Simulation summary

1. MgNiP2O7 (space group P1): derived from Berry phases under strain for piezoelectricity (r2SCAN+U, with HSE06's ε∞) clamped-film sensing figure of merit 11.3 GV/m